First-principles data

compound & case & theory & remark & ΔBE(Hf 4f7/2) vs. the substrate peak [eV] \\
\hline
clean m-HfO$_{2}$($\bar{1}$11) & surface Hf atom (bonded to 5 O, and to Cl of the adsorbate; 0.8 Å below the adsorbate-free surface's top heavy atom) beside the adsorbed product of the step TiCl3* → TiCl2* + Cl* (earlier: TiCl4 dissociates at its bond to Cl), adsorbed at an areal density of 0.76/nm² & PBEsol ΔSCF on r2SCAN+rVV10 geometries & its lab check passed, but had no case like this; the product may have lower forms; less sure for a transition metal in a compound & 0.03 \\